| crystal | symmetry | case | method | surface formation energy [J/m^2] |
|---|---|---|---|---|
| hafnium titanate | P2_12_12 | (010) face, 5.1 Å thick film | MACE-MPA-0+D3(BJ) (machine-learned potential) | 1.27 |
| WMoN2 | Pmm2 | (100) face, 7.1 Å thick film | DFT (PBEsol) | 2.22 |